Simulation summary

formula	symmetry	method	vibrational free energy (50 K) [meV/atom]	vibrational free energy (100 K) [meV/atom]	vibrational free energy (200 K) [meV/atom]	vibrational free energy (298 K) [meV/atom]	vibrational free energy (600 K) [meV/atom]	vibrational free energy (1000 K) [meV/atom]
La3MoO7	P212121	r2SCAN+U	55	53	41	21	-79	-268
Al2Si2O5(OH)4	Cc	r2SCAN+rVV10	146	146	141	132	76	-45
In6IrO12	R-3	DFT-r2SCAN	62	60	50	31	-61	-239
tetragonal PtCrSnO$_6$	#102	DFT-r2SCAN	75	74	67	54	-21	-176
Tl2Te3	C2/c	r2SCAN+rVV10	8	-6	-49	-105	-320	-666
hexagonal Sc$_5$Ge$_3$	#193	DFT-r2SCAN	34	31	15	-11	-136	-360
rhombohedral Y$_2$MnSnO$_6$	#146	r2SCAN+U	60	58	49	32	-59	-235
monoclinic Fe$_2$P$_2$O$_7$	#14	r2SCAN+U	89	88	80	65	-10	-163
rhombohedral Cu$_3$VSeS$_3$	#160	DFT-r2SCAN	41	37	22	-4	-123	-340
hexagonal SrIn$_3$	#194	DFT-r2SCAN	13	4	-31	-77	-265	-573
monoclinic La$_2$P$_4$O$_{13}$	#15	DFT-r2SCAN	92	91	82	67	-10	-163
Ba2ZnTeO6	Fm-3m	DFT-r2SCAN	55	53	41	21	-80	-270
o-SiP$_2$	#62	r2SCAN+rVV10	58	57	47	29	-63	-241
Gd3GaO6	Cmc21	DFT-r2SCAN	58	56	45	26	-69	-252
SrHfGe2O7	C2	DFT-r2SCAN	70	68	58	40	-49	-221
NaDySe2	R-3m	r2SCAN+rVV10	24	19	-4	-38	-188	-446
monoclinic V$_2$O$_3$(OH)$_2$	#12	r2SCAN+U+rVV10	123	122	116	105	42	-90
monoclinic ZnMnF$_4$	#14	r2SCAN+U	46	44	31	9	-100	-301
trigonal ordered Ge$_{0.5}$Si$_{0.5}$	#164	DFT-r2SCAN	48	46	34	12	-93	-290
rhombohedral Gd$_6$MoO$_{12}$	#148	DFT-r2SCAN	57	55	44	24	-73	-259
K2ZnBr4	P21	r2SCAN+rVV10	17	8	-23	-67	-245	-541
tetragonal Ti$_8$ON$_4$	#115	DFT-r2SCAN	66	65	58	43	-38	-202
GdTa3O9	C2/m	DFT-r2SCAN	68	67	58	41	-45	-214
orthorhombic SrRh$_2$B$_2$	#70	DFT-r2SCAN	55	53	40	20	-82	-273